NbTi5Si6 (Immm) / SOGGA / density of states N(E) averaged over approximately EF ± 0.4 eV: 0.609 states/eV per atom